First-principles data

r2SCAN+rVV10 gives a (001)-oriented surface of KCo₄Ga₅ (space group No. 129) a work function of 2.61 eV.